DFT results

According to PBEsol, lutetium (Lu) (space group P63/mmc) ([0001] axis strained uniaxially by +2%) has an average strain perpendicular to the loading direction of -0.334 %.
According to PBEsol, ordered Sc0.5Al0.5N (space group R3m) ([1-100] axis strained uniaxially by +0.8%) has an average strain perpendicular to the loading direction of -0.227 %.
At the PBEsol level, Ba2ClCuO2 (space group R-3m) ([0001] axis strained uniaxially by +1%) shows an average strain perpendicular to the loading direction of -0.286 %.
At the PBEsol level, rhombohedral perovskite potassium niobium oxide ([0001] axis strained uniaxially by -0.5%) shows an average strain perpendicular to the loading direction of 0.111 %.
At the PBEsol level, AsB2Sb (space group R3m) ([0001] axis strained uniaxially by +1.5%) shows an average strain perpendicular to the loading direction of -0.181 %.
At the PBEsol level, C2SiTi (space group R3m) ([1-100] axis strained uniaxially by -1%) shows an average strain perpendicular to the loading direction of 0.243 %.
At the PBEsol level, alpha-Zr (space group P63/mmc) (+1.2% uniaxial strain along [11-20]) shows an average strain perpendicular to the loading direction of -0.434 %.
According to PBEsol, Al3AsSb2 (space group P3m1) ([0001] axis strained uniaxially by +3%) has an average strain perpendicular to the loading direction of -0.632 %.
At the r2SCAN level, θ-tantalum mononitride (space group P-6m2) ([0001] axis strained uniaxially by +1.5%) shows an average strain perpendicular to the loading direction of -0.242 %.
According to PBEsol, AlN3Sc2 (space group I4/mmm) ([001] axis strained uniaxially by +1.5%) has an average strain perpendicular to the loading direction of -0.365 %.
According to r2SCAN, tetragonal strontium dicarbide ([110] axis strained uniaxially by +2%) has an average strain perpendicular to the loading direction of -0.240 %.